DFT results

mBEEF run on NbRu6Ta2Ti3 [Fmm2, no. 42], Hf replacing Ti (site 3 of 3), 1 of 6 replaced finished: density of states within about 0.4 eV of the Fermi energy = 1.069 states/eV per atom
MVS run on Sc4InN3 [P63/mmc] finished: density of states within about 0.4 eV of the Fermi energy = 0.236 states/eV per atom
WC run on Mo2N3Zr [P63/mcm, no. 193], neutral antisite Mo on the Zr sublattice, 36-atom supercell finished: density of states within about 0.4 eV of the Fermi energy = 0.445 states/eV per atom
r2SCAN+SOC run on CMoNNb [P-6m2, no. 187], neutral antisite Nb on the Mo sublattice, 32-atom supercell finished: density of states within about 0.4 eV of the Fermi energy = 0.375 states/eV per atom
r2SCAN+D3(BJ) run on PtSTe [Cm] finished: density of states within about 0.4 eV of the Fermi energy = 0.237 states/eV per atom, VRH shear modulus G = 31.06 GPa, polycrystalline Young's modulus (Hill) = 76.16 GPa, isotropic Poisson ratio (VRH) = 0.226, longitudinal wave velocity of the polycrystalline aggregate = 3.199 km s⁻¹, speed of sound (shear waves, polycrystal) = 1.904 km s⁻¹
r2SCAN meta-GGA run on FeO6Sc2V [P21/c, no. 14] finished: density of states within about 0.4 eV of the Fermi energy = 0.459 states/eV per atom, spin polarization near the Fermi level = -8.64 %, maximum spin magnetic moment on a single atom = 3.941 Bohr magnetons, ΔH_mix relative to ScVO3 (Pnma) and ScFeO3 (Pnma) = 1.853 meV per atom
DFT (PBEsol) run on B2Co9Ge4 [I-42m, no. 121], neutral interstitial O atom, 30-atom supercell finished: density of states within about 0.4 eV of the Fermi energy = 0.900 states/eV per atom, spin polarization near the Fermi level = -9.36 %, net μ_spin per cell = 3.58 Bohr magnetons, maximum spin magnetic moment on a single atom = 0.401 Bohr magnetons
HSE12s run on CuAl2-type NiTa2, Li replacing Ni, with 12.5% lithium finished: density of states within about 0.4 eV of the Fermi energy = 0.745 states/eV per atom
HSE06 hybrid DFT run on Mg8Ga [I4/mmm], Sn substituting for Ga, 1 in 8 finished: density of states within about 0.4 eV of the Fermi energy = 0.331 states/eV per atom
DFT-LDA run on ZrIrIn5 [P4/mmm], neutral In vacancy (12-fold site), 28-atom cell finished: density of states within about 0.4 eV of the Fermi energy = 0.415 states/eV per atom
HSE06 hybrid DFT run on Ge2PdY [C2/m, no. 12], Pt replacing Pd, 1 of 8 replaced (remark: doubtful: the cells may differ in a second way, such as a distortion that only some of them made, so their differences needn't come from the stated change) finished: density of states within about 0.4 eV of the Fermi energy = 0.255 states/eV per atom
DFT-LDA run on Al4Au3MgSr2 [P-4m2, no. 115], neutral antisite Au on the Al sublattice (site 2 of 3), 30-atom supercell finished: density of states within about 0.4 eV of the Fermi energy = 0.508 states/eV per atom
DFT (PBEsol) run on Ru3IrCo3 [P3m1], Ni substituting for Co (site 1 of 6), 16.7% Ni finished: density of states within about 0.4 eV of the Fermi energy = 1.078 states/eV per atom, spin polarization near the Fermi level = -8.57 %, net μ_spin per cell = 7.487 Bohr magnetons, maximum spin magnetic moment on a single atom = 1.728 Bohr magnetons
r2SCAN meta-GGA run on FeIr2Zn [P4/mmm], In substituting for Zn, 1 in 8 finished: density of states within about 0.4 eV of the Fermi energy = 0.665 states/eV per atom, spin polarization near the Fermi level = -0.82 %, net μ_spin per cell = 0.143 Bohr magnetons, maximum spin magnetic moment on a single atom = 2.973 Bohr magnetons
HISS run on AuBa3Ca [R-3m, no. 166], Hf replacing Ca, 1 of 7 replaced finished: density of states within about 0.4 eV of the Fermi energy = 1.162 states/eV per atom
r2SCAN+D3(BJ) run on IrO5V [C2/c, no. 15] finished: density of states within about 0.4 eV of the Fermi energy = 0.400 states/eV per atom
DFT (PBEsol) run on CoIr2Mn [P4/mmm, no. 123], vanadium replacing Mn, 1 of 8 replaced finished: density of states within about 0.4 eV of the Fermi energy = 1.031 states/eV per atom, spin polarization near the Fermi level = 39.82 %, net μ_spin per cell = 13.64 Bohr magnetons, maximum spin magnetic moment on a single atom = 2.578 Bohr magnetons
DFT (PBEsol) run on Hf2N7NbTi4 [I4mm, no. 107], Zr replacing Ti (site 4 of 4), with 25% zirconium finished: density of states within about 0.4 eV of the Fermi energy = 0.402 states/eV per atom
r2SCAN meta-GGA run on RuSi3Sr [I4mm, no. 107], neutral antisite Si on the Ru sublattice, 25-atom supercell finished: density of states within about 0.4 eV of the Fermi energy = 0.374 states/eV per atom
optPBE-vdW run on CNb [P63/mmc, no. 194] finished: density of states within about 0.4 eV of the Fermi energy = 0.393 states/eV per atom
r2SCAN meta-GGA run on B2NbZr [C2, no. 5], Ga replacing B (9-fold site), 1 of 14 replaced finished: density of states within about 0.4 eV of the Fermi energy = 0.375 states/eV per atom
TASK run on Pt5Rh7 [C2/m, no. 12], Fe replacing Rh (next to 5 Pt and 7 Rh), 1 of 21 replaced finished: density of states within about 0.4 eV of the Fermi energy = 1.298 states/eV per atom, spin polarization near the Fermi level = 7.23 %, net μ_spin per cell = 11.09 Bohr magnetons, maximum spin magnetic moment on a single atom = 3.598 Bohr magnetons
DFT (PBEsol) run on Ni2CoRu3Si4 [P2/m] finished: density of states within about 0.4 eV of the Fermi energy = 0.743 states/eV per atom
r2SCAN meta-GGA run on Ge3La3Sc2 [P63/mcm, no. 193], Hf replacing Sc, 1 of 8 replaced finished: density of states within about 0.4 eV of the Fermi energy = 1.004 states/eV per atom
r2SCAN+D3(BJ) run on ZnNbF6 [P312], neutral O interstitial, 24-atom cell finished: density of states within about 0.4 eV of the Fermi energy = 0.548 states/eV per atom
DFT (PBEsol) run on HfWCr4 [F-43m] finished: density of states within about 0.4 eV of the Fermi energy = 1.076 states/eV per atom
vdW-DF-cx run on AgAlCuSc [F-43m, no. 216], neutral vacant Al site, 32-atom supercell finished: density of states within about 0.4 eV of the Fermi energy = 0.433 states/eV per atom
DFT (PBEsol) run on Al3RhSn2Y3 [P31m, no. 157], neutral native Y interstitial, 27-atom supercell (remark: doubtful: a label or description may not fit the structure that was computed) finished: density of states within about 0.4 eV of the Fermi energy = 0.500 states/eV per atom
r2SCAN meta-GGA run on alpha-Sn, Pb on a lattice site, 1 of 32 replaced finished: density of states within about 0.4 eV of the Fermi energy = 0.068 states/eV per atom
vdW-DF2 run on AsFeMn [F-43m, no. 216], Mg replacing Mn, 1 of 8 replaced (remark: doubtful) finished: density of states within about 0.4 eV of the Fermi energy = 0.783 states/eV per atom, spin polarization near the Fermi level = 75.18 %, net μ_spin per cell = 11 Bohr magnetons, maximum spin magnetic moment on a single atom = 2.643 Bohr magnetons
vdW-DF2 run on Pt4S4Se3Te [Pm], neutral Pt vacancy (site 3 of 4), 24-atom cell finished: density of states within about 0.4 eV of the Fermi energy = 0.238 states/eV per atom
HSE06 hybrid DFT run on C3Cr2Hf2 [P-1, no. 2], Co replacing Cr, 1 of 10 replaced finished: density of states within about 0.4 eV of the Fermi energy = 0.373 states/eV per atom